Computed values

MACE-MPA-0 (machine-learned potential) run on RbKSb2S4 (C2, monoclinic), (100) facet, 15.2 Å film finished: surface energy σ = 0.21 J m⁻²
SevenNet-0 (machine-learned potential) run on Rb2SrSnTe4 (I-42m, tetragonal), (001) facet, 8.0 Å film finished: surface energy σ = 0.27 J m⁻²
r²SCAN+rVV10+SOC run on Pb2Sn2SeTe3 (C2/m, monoclinic), (100) facet, 14.5 Å film (remark: doubtful: it includes the strain energy of another functional's geometry) finished: surface energy σ = 0.47 J m⁻²
r²SCAN+SOC run on CuGeAsSe (R3m, rhombohedral), (11-20) facet, 3.9 Å film (remark: doubtful: it includes the strain energy of another functional's geometry) finished: surface energy σ = 0.44 J m⁻²
HSE06 hybrid DFT run on LaSc2Ni (P4/mmm, tetragonal), (110) facet, 6.9 Å film (remark: doubtful: it includes the strain energy of another functional's geometry) finished: surface energy σ = 1.02 J m⁻²
HSE06 hybrid DFT run on Ru2PtNiAl4 (P4/mmm, tetragonal), (110) facet, 6.4 Å film (remark: doubtful: it includes the strain energy of another functional's geometry) finished: surface energy σ = 2.12 J m⁻²
DFT (PBEsol) run on W2Mo (Cmcm, orthorhombic), (001) facet, 8.9 Å film finished: surface energy σ = 3.44 J m⁻²
MACE-MPA-0 (machine-learned potential) run on Ti5TaCo6 (Cmmm), (010) surface, 12.5 Å film finished: surface energy σ = 1.83 J m⁻²
MACE-MPA-0 (machine-learned potential) run on Mg2AgAlS4 (I-42m), (100) surface, 8.5 Å film finished: surface energy σ = 0.84 J m⁻²
r2SCAN meta-GGA run on Y3ScIn4 (P4/mmm, tetragonal), (110) facet, 5.1 Å film finished: surface energy σ = 0.97 J m⁻²
PET-OMat-S (machine-learned potential) run on L12-ordered CrPt3, (311) facet, 3.5 Å film finished: surface energy σ = 2.07 J m⁻²
HSE06 hybrid DFT run on BaIr2PdGa4 (R-3m, rhombohedral), (11-20) facet, 10.6 Å film (remark: doubtful: it includes the strain energy of another functional's geometry) finished: surface energy σ = 1.09 J m⁻²
HSE12s run on Nb6PtGa (I4/mmm, tetragonal), (100) facet, 11.9 Å film (remark: doubtful: it includes the strain energy of another functional's geometry) finished: surface energy σ = 2.23 J m⁻²
DFT (PBEsol) run on IrNi2 (I4/mmm, tetragonal), (001) facet, 20.6 Å film finished: surface energy σ = 2.46 J m⁻²
MS-B86bl run on Y3BiTe2 (C2/m), (010) surface, 13.0 Å film (remark: doubtful: it includes the strain energy of another functional's geometry) finished: surface energy σ = 0.62 J m⁻²
DFT (PBEsol) run on UGeTe (I4/mmm, tetragonal), (100) facet, 8.1 Å film finished: surface energy σ = 1.24 J m⁻²
DFT-LDA run on GeSiO4 (Cmmm, orthorhombic), (010) facet, 15.3 Å film finished: surface energy σ = 1.42 J m⁻²
PET-OMat-S (machine-learned potential) run on Au3Cu3Ga (P63/m, hexagonal), (0001) facet, 11.2 Å film finished: surface energy σ = 0.87 J m⁻²
r²SCAN+D3(BJ)-ATM run on V5Si (Cmmm), (010) surface, 12.2 Å film finished: surface energy σ = 3.41 J m⁻²
PET-OMat-S (machine-learned potential) run on TaSiP (P4/nmm), (100) surface, 8.5 Å film finished: surface energy σ = 2.02 J m⁻²
PET-OMat-S (machine-learned potential) run on Ti3AsSe3 (P63/m, hexagonal), (0001) facet, 5.3 Å film finished: surface energy σ = 0.80 J m⁻²
WC run on ZrTiSi4 (P-1, triclinic), (010) facet, 15.1 Å film (remark: doubtful: it includes the strain energy of another functional's geometry) finished: surface energy σ = 1.87 J m⁻²
r²SCAN+SOC run on TiAgZnIn (P4mm), (110) surface, 6.3 Å film (remark: doubtful: it includes the strain energy of another functional's geometry) finished: surface energy σ = 1.24 J m⁻²
DFT-LDA run on ZrTi2In5 (I4/mmm, tetragonal), (100) facet, 8.5 Å film (remark: doubtful: it includes the strain energy of another functional's geometry) finished: surface energy σ = 1.43 J m⁻²
DFT (PBEsol) run on MnAg3S4 (I-42m), (100) surface, 8.4 Å film finished: surface energy σ = 0.43 J m⁻²
r2SCAN meta-GGA run on AuAg4In (P3m1, trigonal), (11-20) facet, 8.9 Å film finished: surface energy σ = 0.78 J m⁻²
HSE06 hybrid DFT run on Ga2SSeTe (Cm, monoclinic), (010) facet, 5.8 Å film finished: surface energy σ = 0.30 J m⁻²
SevenNet-l3i5 (machine-learned potential) run on YCoGe2 (Cmcm, orthorhombic), (001) facet, 4.1 Å film finished: surface energy σ = 1.02 J m⁻²
BLYP run on Rb2NaIrCl6 (P-3m1, trigonal), (11-20) facet, 10.5 Å film (remark: doubtful: it includes the strain energy of another functional's geometry) finished: surface energy σ = 0.15 J m⁻²
DFT (PBEsol) run on CdZn2S3 (Imm2, orthorhombic), (100) facet, 3.9 Å film finished: surface energy σ = 0.39 J m⁻²
HSE06 hybrid DFT run on In3Al2Sb5 (R3m, rhombohedral), (11-20) facet, 9.0 Å film finished: surface energy σ = 0.46 J m⁻²
EAM (force field) run on niobium metal (Nb) (Cccm, orthorhombic), (001) facet, 14.4 Å film finished: surface energy σ = 1.80 J m⁻²; vs experimental value: Nb (Im-3m): mean surface energy = 2.1 J/m² (high temperature, near melting point)